{"compound": "diamond (110) (H-terminated apart from the reacting site)", "system": "reaction NH2* → NH2(g) (desorption of a radical) at a surface C atom, a neighbouring C bears H, 1.07 nm² cell", "method": "ωB97M-V//r2SCAN+rVV10", "remark": "not checked against measurements", "desorption energy [eV]": 3.43}
{"compound": "H-terminated InN(000-1) apart from the reaction site", "system": "reaction CH3* → CH3(g) (desorption of a radical) at a surface N atom, H on three top atoms in four, a neighbouring N bears H, 1.30 nm² cell", "method": "HSE06-D3(BJ)//r2SCAN+rVV10", "remark": "not checked against measurements", "desorption energy [eV]": 3.80}
{"compound": "otherwise bare InSb(110)", "system": "reaction C2H5* → C2H5(g) (desorption of a radical) at a surface In atom, a neighbouring Sb bears nothing, 1.80 nm² cell", "method": "RPBE//r2SCAN+rVV10", "remark": "not checked against measurements", "desorption energy [eV]": 0.64}